DFT results

Calculations on copper on the silver site (Cu<sub>Ag</sub>) (next to 2 Ag and 10 Au) in Au<sub>13</sub>Ag<sub>3</sub> (#38) (1 in 6) with DFT-PBEsol (remark: doubtful) yield a DOS near E<sub>F</sub> (about ±0.4 eV) of 0.274 states/eV per atom.
Calculations on Ti<sub>3</sub>Ir (#225) with DFT (r2SCAN) yield a DOS near E<sub>F</sub> (about ±0.4 eV) of 1.402 states/eV per atom.
Calculations on a neutral ruthenium vacancy (V<sub>Ru</sub>) in RuNi<sub>2</sub>Cu (#187) (36-atom cell) with DFT (r2SCAN) yield a DOS near E<sub>F</sub> (about ±0.4 eV) of 1.175 states/eV per atom.
Calculations on a neutral Ni vacancy in AgNiPtO4 (Imma) (28-atom cell) with DFT (r2SCAN) (remark: doubtful) yield a DOS near E<sub>F</sub> (about ±0.4 eV) of 0.388 states/eV per atom, a near-E<sub>F</sub> spin polarization of -28.54 %, a total magnetization of the cell of 3.874 Bohr magnetons and a largest single-site spin moment (m<sub>max</sub>) of 1.078 Bohr magnetons.
Calculations on O substituting for N in Co3CdN (Pm-3m) (25% O) with DFT-PBEsol yield a DOS near E<sub>F</sub> (about ±0.4 eV) of 1.006 states/eV per atom, a near-E<sub>F</sub> spin polarization of -51.18 %, a total magnetization of the cell of 12.72 Bohr magnetons and a largest single-site spin moment (m<sub>max</sub>) of 1.104 Bohr magnetons.
Calculations on TiAl<sub>2</sub> (#65) with WC yield a DOS near E<sub>F</sub> (about ±0.4 eV) of 0.486 states/eV per atom.
Calculations on Au<sub>2</sub>GaTe<sub>3</sub> (#9) with r2SCAN+SOC yield a DOS near E<sub>F</sub> (about ±0.4 eV) of 0.370 states/eV per atom.
Calculations on BaMoO<sub>3</sub> (#194) with HISS yield a DOS near E<sub>F</sub> (about ±0.4 eV) of 0.318 states/eV per atom.
Calculations on yttrium on the tin site (Y<sub>Sn</sub>) in Ni<sub>3</sub>Sn (#194) (1 in 6) with vdW-DF3-opt2 yield a DOS near E<sub>F</sub> (about ±0.4 eV) of 0.840 states/eV per atom.
With hybrid DFT (HSE06), we obtain for neutral nitrogen in an interstitial position (N<sub>i</sub>) in La<sub>2</sub>Au<sub>4</sub>Ga<sub>3</sub>Si (#115) (30-atom cell) a DOS near E<sub>F</sub> (about ±0.4 eV) of 0.365 states/eV per atom.
With hybrid DFT (HSE06), we obtain for a neutral molybdenum-on-tungsten antisite defect (Mo<sub>W</sub>) (site 3 of 3) in NbW<sub>6</sub>Mo (#123) (32-atom cell) a DOS near E<sub>F</sub> (about ±0.4 eV) of 0.321 states/eV per atom.
Calculations on titanium on the vanadium site (Ti<sub>V</sub>) (site 3 of 3) in Ta<sub>4</sub>V<sub>3</sub>Rh (#123) (1 in 12) with r2SCAN+rVV10 yield a DOS near E<sub>F</sub> (about ±0.4 eV) of 1.085 states/eV per atom.
Calculations on a neutral Ag vacancy (site 1 of 2) in AuAg4Al (Cmmm) (36-atom cell) with DFT (r2SCAN) yield a DOS near E<sub>F</sub> (about ±0.4 eV) of 0.291 states/eV per atom.
Calculations on HfSi2 (C2/c) with r2SCAN+rVV10+SOC yield a DOS near E<sub>F</sub> (about ±0.4 eV) of 0.239 states/eV per atom.
Calculations on Ti<sub>2</sub>V<sub>13</sub>W<sub>12</sub> (#8) (far pair) with hybrid DFT (HSE06) yield a DOS near E<sub>F</sub> (about ±0.4 eV) of 0.869 states/eV per atom.
With DFT (r2SCAN), we obtain for Ba<sub>3</sub>Sr<sub>2</sub>Ca (#6) a DOS near E<sub>F</sub> (about ±0.4 eV) of 1.578 states/eV per atom, a highest Gamma-point phonon wavenumber of the calculated cell of 102.1 cm-1 and an E<sub>mix</sub> (ref. Ba<sub>5</sub>Ca and Sr<sub>5</sub>Ca, both P-62m) of 2.360 meV atom⁻¹.
Calculations on BaCa3Pd (Pm-3m) with DFT-PBEsol yield a DOS near E<sub>F</sub> (about ±0.4 eV) of 0.892 states/eV per atom.
With r2SCAN+rVV10+SOC, we obtain for Ge substituting for In in Pt3In (C2/m) (1 in 8) a DOS near E<sub>F</sub> (about ±0.4 eV) of 0.549 states/eV per atom.
With GFN1-xTB (tight binding), we obtain for Ti<sub>3</sub>Se<sub>5</sub> (#2) a DOS near E<sub>F</sub> (about ±0.4 eV) of 2.499 states/eV per atom.
With DFT (r2SCAN), we obtain for a neutral nickel-on-iron antisite defect (Ni<sub>Fe</sub>) (next to 3 Co, 4 Fe and 1 Ni) in Fe<sub>6</sub>CoNi (#166) (32-atom cell) a DOS near E<sub>F</sub> (about ±0.4 eV) of 0.551 states/eV per atom, a near-E<sub>F</sub> spin polarization of -48.98 %, a total magnetization of the cell of 74.53 Bohr magnetons and a largest single-site spin moment (m<sub>max</sub>) of 3.020 Bohr magnetons.
Calculations on Ta<sub>3</sub>Mn (#123) with r2SCAN+SOC yield a DOS near E<sub>F</sub> (about ±0.4 eV) of 0.674 states/eV per atom.
Calculations on a neutral titanium-on-ruthenium antisite defect (Ti<sub>Ru</sub>) in Ti<sub>2</sub>RuZn (#123) (32-atom cell) with hybrid DFT (HSE06) yield a DOS near E<sub>F</sub> (about ±0.4 eV) of 0.478 states/eV per atom.
Calculations on Se (#221) with DFT (r2SCAN) yield a DOS near E<sub>F</sub> (about ±0.4 eV) of 0.496 states/eV per atom.
With r2SCAN+SOC, we obtain for Sc<sub>2</sub>TaRh<sub>9</sub> (#123) a DOS near E<sub>F</sub> (about ±0.4 eV) of 0.838 states/eV per atom.